Calculated properties

Cmc21 K2Se3(010) on I4/mmm BaO2(001)
functional: r²SCAN+rVV10 with HSE06 band edges
valence band step from BaO2 to K2Se3: 1.10 eV
conduction band step from BaO2 to K2Se3: -1.27 eV

P42/mnm Bi2MgO6(101) on R-3 ZnPtF6(01-12)
functional: r²SCAN+rVV10 with HSE06 band edges
valence band step from ZnPtF6 to Bi2MgO6: -0.156 eV
conduction band step from ZnPtF6 to Bi2MgO6: -3.36 eV

P63/mmc ScAl3C3(0001) deposited on Fm-3m CaF2(111)
functional: r²SCAN+rVV10 with HSE06 band edges
valence band step from CaF2 to ScAl3C3: 8.13 eV
conduction band step from CaF2 to ScAl3C3: -0.632 eV

R-3m RbErO2(0001) on P63/mmc WSe2(0001)
functional: r²SCAN+rVV10 with HSE06 band edges
remark: 4f levels left out
valence band step from WSe2 to RbErO2: 0.477 eV
conduction band step from WSe2 to RbErO2: 4.15 eV